Computed values

At the r2SCAN molecular dynamics level, the recoil ejection of HfF from the surface of fluorinated m-HfO2(001) with a bridging-F coverage of 7.6 nm⁻², subsequently modified by exchanging O for 2 F at 0.9 nm⁻² (kick along the outward normal to the group HfF as a whole with ligands that it shared with its neighbours, which has 5 Hf-O, 1 Hf-F and 1 F-Hf bonds to the surface and whose Hf lies 2.23 Å below the highest atom, 1.06 nm² cell at 0 K, one trajectory after a recoil of 27.05 eV, the departing fragment being the kicked atoms with any ligands that hung on them, less any that have broken away) shows a local magnetic moment of the ejected fragment (atomic spheres) at 10.11 fs of 0.00 μ_B, a local magnetic moment of the ejected fragment (atomic spheres) at 21.42 fs of 0.00 μ_B, a local magnetic moment of the ejected fragment (atomic spheres) at 33.62 fs of 0.00 μ_B, a local magnetic moment of the ejected fragment (atomic spheres) at 45.36 fs of 0.00 μ_B, a local magnetic moment of the ejected fragment (atomic spheres) at 58.73 fs of 0.00 μ_B and a local magnetic moment of the ejected fragment (atomic spheres) at 72.89 fs of 0.00 μ_B.